bilayer of GaSe-type In2SeTe (Se-In-In-Te from the bottom) on GaSe-type In2SeTe (Te-In-In-Se from the bottom) with its upper layer shifted 5/12 of the cell's long diagonal from AbbA AccA stacking, sites lettered from the bottom, anions in capitals, AbbA BaaB is at 1/3 / r²SCAN+rVV10 (remark: not checked against measurements) / energy referenced to the AbbA BaaB stacking configuration: 12.60 meV per unit cell / interlayer separation measured between the facing planes of atoms: 3.167 Å
antiparallel bilayer of GaSe-type AlS midway between AbbA BaaB and AbbA CbbC stacking, sites lettered from the bottom, anions in capitals / DFT-LDA (remark: not checked against measurements) / energy referenced to the AbbA BaaB stacking configuration: 12.86 meV per unit cell / interlayer separation measured between the facing planes of atoms: 3.207 Å
bilayer of GaSe-type Ga2SeTe (Se-Ga-Ga-Te from the bottom) with its upper layer shifted 5/12 of the cell's long diagonal from AbbA AccA stacking, sites lettered from the bottom, anions in capitals, AbbA BaaB is at 1/3 / r²SCAN+rVV10 (remark: not checked against measurements) / energy referenced to the AbbA BaaB stacking configuration: 8.54 meV per unit cell / interlayer separation measured between the facing planes of atoms: 3.510 Å / electrostatic potential difference (vacuum above minus vacuum below): 688.4 mV